HSE06 run on Zn3SnHg2S6 (zinc tin mercury sulfide) (space group #1) finished: θ_D from the mean sound velocity = 177.7 K
r2SCAN run on intermetallic Fe2CoPt2Ni3 (space group #47), under 8 GPa pressure finished: magnetic moment = 1.40 μB per atom